Simulation summary

- gaseous RhF5: PBE0-D3(BJ) dipole moment 1.08 D, HOMO energy -10.41 eV, calculated HOMO-LUMO gap 3.10 eV, zero-point energy 30.3 kJ/mol, standard entropy at 298 K 358 J/(mol K)
- CdTe (space group F-43m, #216), slip by 1/2[1-10] on (111), shuffle-type slip, both in-plane axes shortened by 2%: HSE06 on r2SCAN geometries (remark: not checked against measurements) unstable stacking fault energy (relaxed only along the normal) 476 mJ/m²
- H transfer from adsorbed NH3 to adsorbed acac, giving Hacac* + NH2*, on Ru(0001), Hacac: acetylacetone (enol), acac: acetylacetonate: rev-vdW-DF2 (remark: this method missed its lab check; a lower minimum lies just before the saddle) activation barrier from the separately adsorbed reactants 1.04 eV
- gaseous AlMeBr, name: bromo(methyl)aluminium: ωB97X-D3(BJ) Al-C distance 1.962 Å, Al-Br distance 2.276 Å, Br-Al-C angle 115 degrees